Computed values

formula  symmetry  theory  shear modulus [GPa]  Young's modulus [GPa]  Poisson ratio  density [g/cm³]  hydrostatic bulk modulus [GPa]  universal anisotropy index
Ti5Ru4Rh  P4/mmm, no. 123  r²SCAN  106  274  0.30  8.57  226  0.24
C9H12O8Zn  P-1, no. 2  r2SCAN+rVV10  8.4  22.4  0.34  1.92  19.2  8.6